First-principles data

thermal ALD of RuSi on Ru/Si-terminated CsCl-type RuSi(110) from Ru(C6H6)(chd), then SiH4, then H2, doses: 10 Pa for 2 s then 100 Pa for 10 s then 100 Pa for 10 s, with 5 s purges, chd: 1,3-cyclohexadiene; a mean-field microkinetic model on r2SCAN+rVV10//rev-vdW-DF2 (worse than guessing on published processes) (remark: this model missed its lab check; growth from the precursor alone may be false; the model has no sink for the precursor's carbon, so any that stays limits growth; self-limited growth, off the film's composition, with solid SiC favoured); net Ru growth per cycle (400 °C) 0.41 atoms/nm²; net Si growth per cycle (400 °C) 0.62 atoms/nm²
thermal ALD of Ru on Ru(10-15) from Ru(tmm)(CO)3, then O2, doses: 10 Pa for 2 s then 100 Pa for 10 s, with 5 s purges, tmm: trimethylenemethane; a mean-field microkinetic model on rev-vdW-DF2 (worse than guessing on published processes) (remark: this model missed its lab check; every site acts as a step edge in the model; the precursor already loosens a ligand as it lands; the model has no sink for the precursor's carbon, so any that stays limits growth; saturation is unsure, as dense layers rebuild the surface; self-limited growth); net Ru growth per cycle (200 °C) 5.8 atoms/nm²; net Ru growth per cycle (300 °C) 6.7 atoms/nm²; net Ru growth per cycle (400 °C) 6.2 atoms/nm²